First-principles data

## thermal ALD of Ni2Si on Ni-terminated δ-Ni2Si(100) (axes b < a < c) from Ni(iPr-amd)2, then Si2Cl6, then H2, doses: 10 Pa for 2 s then 100 Pa for 10 s then 100 Pa for 10 s, with 5 s purges, iPr-amd: N,N'-diisopropylacetamidinate
a mean-field microkinetic model on RPBE//rev-vdW-DF2 (worse than guessing on published processes) results
remark: this model missed its lab check; growth from the precursor alone may be false; the model has no sink for the precursor's carbon, so any that stays limits growth; no growth of Ni2Si; that may be false, as this functional puts deposition too far uphill
net Ni growth per cycle (100 °C): 0.00 atoms/nm²
net Si growth per cycle (100 °C): 0.00 atoms/nm²
net Ni growth per cycle (200 °C): 0.00 atoms/nm²
net Si growth per cycle (200 °C): 0.00 atoms/nm²
net Ni growth per cycle (300 °C): 0.00 atoms/nm²
net Si growth per cycle (300 °C): 0.00 atoms/nm²

## thermal ALD of NiSi2 on Si-terminated NiSi2(111) from Ni(CH2CHCH2)2, then SiCl4, then H2, doses: 10 Pa for 2 s then 100 Pa for 10 s then 100 Pa for 10 s, with 5 s purges
a mean-field microkinetic model on optB88-vdW//rev-vdW-DF2 (worse than guessing on published processes) results
remark: this model missed its lab check; growth from the precursor alone may be false; the model has no sink for the precursor's carbon, so any that stays limits growth; saturation is unsure, as dense layers rebuild the surface; unlimited, CVD-like growth from an endless supply of gas, off the film's composition, with solid C favoured
net Ni growth per cycle (400 °C): 420 atoms/nm²
net Si growth per cycle (400 °C): 0.43 atoms/nm²

## thermal ALD of NiSi on Ni/Si-terminated NiSi(111) from NiCp2, then Si2H6, doses: 10 Pa for 2 s then 100 Pa for 10 s, with 5 s purges
a mean-field microkinetic model on r²SCAN+rVV10//rev-vdW-DF2 (worse than guessing on published processes) results
remark: this model missed its lab check; the model has no sink for the precursor's carbon, so any that stays limits growth; no growth of NiSi, with solid SiC favoured; that may be false, as this functional puts deposition too far uphill
net Ni growth per cycle (400 °C): 0.00 atoms/nm²
net Si growth per cycle (400 °C): 0.00 atoms/nm²